DFT results

the aqueous oxidation of the Si-Si bond of Si(OH)-Si across the dimer of a nine-atom cage cut from Si(100) and capped with H (a cluster model of silicon) by peracetic acid, 3 further explicit waters, etchant at 1 mol/L, multistep oxidation by ωB97M-V/C-PCM//B3LYP-D4 (remark: this method missed its lab check; the change with temperature is unreliable) → common logarithm of the transition-state theory (TST) rate per bond per second in 1 molar etchant at 80 °C -1.8
α-cristobalite SiO₂(101) surface with 4.9 single silanol groups per nm², band of the C-H stretch of CH bonded to two C (5 modes per cell) at the reacting site after the step O-H* + SiPh(OMe)3 → O-SiPh(OMe)2* + MeOH, A_cell = 1.6 nm² by DFT (PBEsol) (remark: not checked against measurements; the product may have lower forms) → infrared intensity I_⊥ (per cell, field perpendicular to the surface plane) 10 km/mol
AlN(0001), with NH2 on three in four of the top Al atoms and NH3 on the rest, tricarbonyl(2,3-dimethylbutadiene)ruthenium adsorbed, 1.00 nm² cell by transition-state theory on ωB97M-V//r2SCAN+rVV10 (remark: not checked against measurements; the polar slab has an unscreened field) → Arrhenius E_des for intact molecular desorption at 250 °C 0.60 eV, log10 of the molecular desorption rate constant in s⁻¹ at 150 °C 10.8, log10 of the molecular desorption rate constant in s⁻¹ at 250 °C 12.2, log10 of the molecular desorption rate constant in s⁻¹ at 350 °C 13.1
bare Mo(110) surface, reaction MoOF4 → MoOF3* + F* at a full inhibitor layer of aniline (bound by aniline → C6H6N* + ½ H2; 2.6 per nm²), surface cell area 1.54 nm², p = 10 Pa by transition-state theory on rev-vdW-DF2//r2SCAN+rVV10 (remark: not checked against measurements; each molecule is taken to wait as the bound ion; its electronic state is in doubt; the adsorbed precursor is ionized, so this holds only at about one per cell; the inhibitors move aside, over an unknown barrier; the top may be a constrained point on the way into the layer; with estimated vibrations) → Arrhenius parameter E_a for the rate constant from the adsorbed state at 400 °C 1.35 eV, log10 of the rate constant from the adsorbed state in s⁻¹ at 400 °C 1.8, log10(forward TOF / s⁻¹) at 400 °C, without the back reaction -0.1
gas-phase ion-pair formation e⁻ + SiH2(NEt2)2 → SiH2(NEt2)⁻ + NEt2⁺ (rearranged) + e⁻ by r2SCAN-D4//ωB97X-D3(BJ) (remark: not checked against measurements) → thermodynamic threshold energy at 0 K 7.85 eV
single Mo adatom on the Co(0001) surface alloy with 25 at.% Mn in the outermost layer by r2SCAN+rVV10 (remark: not checked against measurements; the added element's arrangement is assumed) → adatom migration barrier for hopping in the most favourable direction 0.636 eV
O vacancy with added H and F near the a-HfO₂/a-In₃GaZn₂O₈ interface, 0.1 Å into the a-HfO₂ from interface 1 by HISS (remark: one site in one model; shallow levels aren't counted) → stable charge state q for any E_F in the a-In₃GaZn₂O₈ gap 2 e
structurally amorphous LiAl, prepared by melt quenching, static atoms by LDA + Kubo-Greenwood on PBEsol geometries (remark: the same calculation in r2SCAN missed its lab check on glasses; a learned potential made the glass) → ρ(T → 0) 138 μΩ-cm